Simulation summary

When the point defect Vac_Sn[0] in SnHgCuAgTe4 (space group No. 82) (cell size N_atoms = 32) is calculated with hybrid DFT (HSE06) (remark: doubtful: the moment doesn't fit the electron count, so bands are partly filled on this k-mesh), the computed gap between filled and empty levels is 0.000 eV, the net spin moment of the cell is 0.750 μB and the largest spin moment on one atom is 0.091 μB.
When the point defect Au_Ge (site 4 of 5) in SnGe5SeTe5 (space group No. 1) (site fraction 1/10) is calculated with hybrid DFT (HSE06), the computed gap between filled and empty levels is 0.000 eV.
We ran HSEsol on CdCu2GeTe4 (space group No. 121) and found that its computed gap between filled and empty levels is 0.725 eV.
We ran DFT-LDA on the point defect Vac_Te[0] (site 1 of 6) in HgCd6SeTe6 (space group No. 160) (cell size N_atoms = 42) and found that its computed gap between filled and empty levels is 0.170 eV.
We ran HSE12 on the point defect Zn_i[0] in ZnSrSbF (space group No. 129) (cell size N_atoms = 32) and found that its computed gap between filled and empty levels is 0.000 eV and its largest spin moment on one atom is 0.000 μB.
When the point defect Be_Ge in alpha-PbO2-type germanium dioxide (site fraction 1/16) is calculated with RS-DDH (remark: doubtful: the k-mesh, or the interpolation on it, may be too coarse), the computed gap between filled and empty levels is 0.743 eV.
We ran hybrid DFT (HSE06) on a neutral As vacancy (site 2 of 5) in InAl5As5Sb (space group Cm) (36-atom cell) and found that its computed gap between filled and empty levels is 0.000 eV.
We ran r2SCAN+rVV10 on the point defect Co_Ge in kesterite ZnCu2GeTe4 (site fraction 1/4) (remark: doubtful: the moment doesn't fit the electron count, so bands are partly filled on this k-mesh) and found that its computed gap between filled and empty levels is 0.000 eV.
When Bi8Zn3La4 (space group No. 42) is calculated with DFT (r2SCAN), the computed gap between filled and empty levels is 0.000 eV.
We ran DFT-LDA on the point defect C_N (site 1 of 2) in AlTi4N3 MAX phase (16.7% C substitution) and found that its computed gap between filled and empty levels is 0.000 eV.
When the point defect Al_As[0] (site 3 of 7) in ordered Ga0.875Al0.125As0.875Sb0.125 (space group No. 160) (cell size N_atoms = 48) is calculated with r2SCAN+D4, the computed gap between filled and empty levels is 0.000 eV.
When the point defect Vac_Hg[0] (site 2 of 2) in Hg2Cd4SSe5 (space group No. 146) (cell size N_atoms = 24) is calculated with DD-PBE0, the computed gap between filled and empty levels is 0.000 eV.